Computed values

We ran r²SCAN on MgAg3Al in P4/mmm and found that its shear modulus G is 30 GPa and its Young modulus is 81 GPa.